The (1-10) surface of CaSi2B2O8 (P-1) was studied in r²SCAN, where its E_vac − E_VBM equals 6.34 eV.
The (100) surface of sulvanite-type Cu3TaS4 (P-43m) was studied in r²SCAN, where its E_vac − E_VBM equals 4.77 eV.
As measured, LiF (Fm-3m) has an ionisation energy of 12.3 eV (approximate; called work function, vacuum level to valence band top). Within r²SCAN+rVV10, the (100) surface of LiF (Fm-3m) is found to have an E_vac − E_VBM of 8.09 eV.
Within r²SCAN, a (010)-oriented orthorhombic BiTaO₄ surface is found to have an E_vac − E_VBM of 5.60 eV.
Within r²SCAN, a (001)-oriented monoclinic K₂Cu₂ThS₄ surface (C2/m, #12) is found to have an E_vac − E_VBM of 1.95 eV.
Within r²SCAN, a (103)-oriented orthorhombic MgNi₂O₃ surface (Immm, #71) is found to have an E_vac − E_VBM of 4.63 eV.
Within r²SCAN, a (121)-oriented orthorhombic YInO₃ surface (Pnma, #62) is found to have an E_vac − E_VBM of 6.28 eV.
Within r²SCAN+U+rVV10, a (001)-oriented tetragonal KCu₃O₄ surface (P4/mmm, #123) is found to have an E_vac − E_VBM of 4.05 eV.